According to rev-vdW-DF2, atomic Cl adsorbed on Al-terminated D023-ZrAl3(110) has a shortest bond from adsorbate Cl to surface Al of 2.38 Å.